First-principles data

clean Si0.5Ge0.5(100)-p(2×2) with asymmetric dimers after uptake of 9.8 Cl/nm², reaction Cl(g) → Cl(surface), 1.23 nm^2 surface supercell by RPBE//r2SCAN+rVV10 (remark: r2SCAN+rVV10 missed its lab check on metals; a rebuilt layer, which a real surface needn't reach; one random arrangement of the alloy) -> mean differential reaction energy over the range from zero to this coverage -3.02 eV
amorphous Nb2O5, one Kr atom, at one cell's lowest site, centred 2.6 Å from the nearest atom of the undisturbed glass, closest contact Kr to O 2.81 Å by r2SCAN+rVV10 (remark: not checked against measurements; a learned potential made the glass) -> binding energy of the dissolved species in the host (free gas as zero, negative if bound) 0.50 eV, zero-point energy correction to the solution energy 0.02 eV